DFT results

Calculations on a Hf adatom on W(110) with r2SCAN+rVV10 yield a nearest-neighbour distance to W at the preferred adsorption site of 2.64 Å, a height above the topmost atom of the clean surface at the most stable adsorption site of 2.07 Å, a Bader charge at the most stable site of 0.79 e and an adatom spin moment magnitude (Hirshfeld) at the preferred adsorption site of 0.48 μ_B.